Q: What does DFT (LDA) give for monoclinic Sn3S2Se4 (space group Cm)?
A: The calculated smallest direct gap is 0.715 eV.

Task: estimate the PBE+D3 result for In2Ga2P3As (space group Cm) (on the lattice of In2Ga2P3Sb).
Answer: calculated smallest direct gap 0.290 eV

Task: estimate the DFT-PBE result for orthorhombic Al2SnO5 (space group Pnma).
Answer: calculated smallest direct gap 2.645 eV

Q: What does DFT (LDA) give for θ-Al2O3 (space group C2/m) (-1.5% biaxial strain in the (001) plane)?
A: The calculated smallest direct gap is 5.397 eV.
As measured, unstrained Al2O3 (α, R-3c) has a band gap of 8.8 eV (direct).

Task: estimate the DFT (LDA) result for orthorhombic Zn3CdS3Se (space group Amm2).
Answer: calculated smallest direct gap 0.979 eV

Task: estimate the DFT-r2SCAN result for orthorhombic W3MoSe4Te4 (space group Pmm2) (+1% uniaxial strain along [001]).
Answer: calculated smallest direct gap 0.948 eV

Task: estimate the HSE06@PBE result for rock-salt BaO.
Answer: calculated smallest direct gap 3.490 eV
In experiments on it, the smallest direct gap is 3.98 eV (NaCl type, single crystal, 2 K, direct gap at X point).

Q: What does HSEsol give for a 2D form of AgBiPCl (-1% biaxial strain in its plane)?
A: The calculated smallest direct gap is 1.526 eV.

Task: estimate the HSE06@PBE result for cubic perovskite RbMgF3.
Answer: calculated smallest direct gap 9.285 eV

Q: What does HSE06+D3(BJ) give for rhombohedral GaAl4P4As (space group R3m) (at 8 GPa)?
A: The calculated smallest direct gap is 3.079 eV.

Q: What does DFT-HSE06 give for Ba2TiSnO6 (space group P4/mmm) (-1.5% biaxial strain in the (001) plane)?
A: The calculated smallest direct gap is 4.199 eV.

Task: estimate the HSE06@PBE result for rhombohedral SrCaPt3O8 (space group R3m).
Answer: calculated smallest direct gap 2.615 eV